Within SevenNet-0 (machine-learned potential), tetragonal AlLuO3 (space group I4/mcm) (remark: without LO-TO splitting) is found to have a highest-frequency Γ mode without LO–TO splitting of 796 cm⁻¹.
Within PBE+D3(BJ), orthorhombic Ge2S8SnZr (space group Pmm2) is found to have a volume per atom of 21.3 Å³/atom.
Within PBE+U, hexagonal AgGd3SnTe7 (space group P63) is found to have a lattice parameter a of 11.30 Å and a lattice constant c of 6.771 Å.
trigonal ordered Mg0.5Zn0.5Se (space group P3m1) (P3m1 ordering, 25% unlike pairs) was studied in MACE-MPA-0+D3(BJ) (machine-learned potential), where its volume per atom equals 24.5 Å³/atom.
Within PBEsol, LuSi2NbO8 (space group I-4m2) is found to have an E_form of -3.06 eV atom⁻¹.
tetragonal LuO8Si2Ta (space group I-4m2) was studied in LDA, where its arithmetic mean of the Voigt and Reuss shear moduli equals 108.5 GPa, its modulus of elasticity (Hill average) equals 282.7 GPa, its C11 equals 454.1 GPa, its C12 equals 72.51 GPa and its C13 equals 150.4 GPa.
Within PBE+D3(BJ), monoclinic ordered Ge0.25Si0.75O2 (space group C2) (+1.6% equibiaxial strain in (001)) is found to have a mh* (harmonic average over directions) of 2.401 m_e.
L12 GeNi3 (space group Pm-3m) (at 6 GPa) was studied in AM05 (remark: without LO-TO splitting), where its highest-frequency Γ mode without LO–TO splitting equals 351 cm⁻¹.